Simulation summary

Task: estimate the HSEsol result for YCo (No. 63).
Answer: density of states within about 0.2 eV of the Fermi energy 0.485 states/eV per atom and average Fermi velocity 4.075 10⁵ m/s

Task: estimate the LDA result for CrV2ZnN (No. 123) (cell parameters taken from CrFe2ZnN).
Answer: density of states within about 0.2 eV of the Fermi energy 1.228 states/eV per atom and maximum local spin moment 0.000 μB

Task: estimate the mBEEF result for PbSiCSn (No. 25) (remark: doubtful).
Answer: density of states within about 0.2 eV of the Fermi energy 0.325 states/eV per atom

Q: What does r2SCAN give for Nb3ZnIn2 (No. 123) (external pressure of 6 GPa) (remark: doubtful)?
A: The density of states within about 0.2 eV of the Fermi energy is 0.379 states/eV per atom.

Q: What does r2SCAN give for MnFe4Co3 (Pmm2)?
A: The density of states within about 0.2 eV of the Fermi energy is 1.031 states/eV per atom, the electron spin polarization in an energy window around E_F is -64.38 % and the maximum local spin moment is 2.971 μB.

Q: What does LDA (VWN) give for WV2C (Cmcm)?
A: The density of states within about 0.2 eV of the Fermi energy is 0.493 states/eV per atom.

Task: estimate the WC result for PdInSn4 (P4/mmm).
Answer: density of states within about 0.2 eV of the Fermi energy 0.434 states/eV per atom

Task: estimate the r2SCAN result for VN4 (No. 2) (remark: not the ground state).
Answer: density of states within about 0.2 eV of the Fermi energy 0.224 states/eV per atom, electron spin polarization in an energy window around E_F 6.50 % and maximum local spin moment 1.861 μB

Task: estimate the r2SCAN result for CaMg6La (P-6m2).
Answer: density of states within about 0.2 eV of the Fermi energy 0.804 states/eV per atom, elastic modulus C11 35.12 GPa, elastic modulus C12 41.73 GPa, elastic modulus C13 18.38 GPa, elastic modulus C33 73.40 GPa and elastic modulus C44 15.27 GPa

Task: estimate the PBEsol result for Fe5Co2Pd (No. 119) (remark: doubtful: the cells may differ in a second way, such as a distortion that only some of them made, so their differences needn't come from the stated change).
Answer: density of states within about 0.2 eV of the Fermi energy 0.954 states/eV per atom, electron spin polarization in an energy window around E_F -56.21 % and maximum local spin moment 2.670 μB

Task: estimate the SCAN+rVV10 result for Ru2NiCuAl6 (Amm2).
Answer: density of states within about 0.2 eV of the Fermi energy 0.445 states/eV per atom

Q: What does PBEsol give for InSn (No. 187)?
A: The density of states within about 0.2 eV of the Fermi energy is 0.542 states/eV per atom.

Task: estimate the PBEsol result for β-Sn (I41/amd) (+1.2% uniaxial strain along [001]).
Answer: density of states within about 0.2 eV of the Fermi energy 0.469 states/eV per atom, average Fermi velocity 12.66 10⁵ m/s, energy difference ΔE with respect to the unstrained lattice 0.612 meV atom⁻¹ and tension-positive uniaxial stress 0.826 GPa

Task: estimate the vdW-DF2 result for Rb2Al2PbSn (No. 99) ([110], [001] shear strain component = +2.25%) (remark: doubtful).
Answer: density of states within about 0.2 eV of the Fermi energy 0.203 states/eV per atom

Task: estimate the vdW-DF-cx result for MgMn2PbO6 (No. 146).
Answer: density of states within about 0.2 eV of the Fermi energy 0.229 states/eV per atom, electron spin polarization in an energy window around E_F 92.89 % and maximum local spin moment 2.907 μB

Q: What does r2SCAN give for Pd6InGe (No. 139) (cell parameters taken from Au6InGe)?
A: The density of states within about 0.2 eV of the Fermi energy is 0.621 states/eV per atom.